Computed values

With r2SCAN+rVV10, we obtain for Y6Bi5Te7 [C222, no. 21] a K0 of 64 GPa.
Calculations on Ti2MoCu [P4/nmm, no. 129] with r²SCAN yield a K0 of 149 GPa.
With r2SCAN+rVV10, we obtain for Hg4ZnAs2Br4 [I-4] a K0 of 21 GPa.
Calculations on HfSnO4 [Cmmm, no. 65] with PBEsol yield a K0 of 206 GPa.
Calculations on LiMgAlP2 [I-4, no. 82] with r²SCAN yield a K0 of 68 GPa.
With r2SCAN+rVV10, we obtain for SnO2 (tin dioxide) [I-43m, no. 217] a K0 of 12 GPa. Experimentally, SnO2 (rutile, P42/mnm) has a bulk modulus of 212.3 GPa.
Calculations on WB2S4 [P6_3/mmc, no. 194] with r2SCAN+rVV10 yield a K0 of 57 GPa.
With r²SCAN, we obtain for YTaRhIrSb2 [I212121] a K0 of 144 GPa.
Calculations on Tl2VO3 [P2_1/m, no. 11] with r2SCAN+U yield a K0 of 36 GPa.
Calculations on Rb4Hf2(O2)F10 [Pnnm, no. 58] with r2SCAN+rVV10 yield a K0 of 46 GPa.
Calculations on PbBiMnO4 [P-42_1c, no. 114] with r2SCAN+U yield a K0 of 45 GPa.
Calculations on ZnBeO2 [Pna2_1, no. 33] with r²SCAN yield a K0 of 183 GPa.
With r2SCAN+rVV10, we obtain for RbKNaAlH2F4 [P4_2/mmc, no. 131] a K0 of 46 GPa.
Calculations on Zn4Sb2Te3 [P-4m2, no. 115] with r2SCAN+rVV10 yield a K0 of 48 GPa.
With r2SCAN+rVV10, we obtain for SnGeSe2 [R3m, no. 160] a K0 of 31 GPa.
With r2SCAN+U, we obtain for CaV2O4 [Fddd, no. 70] a K0 of 114 GPa.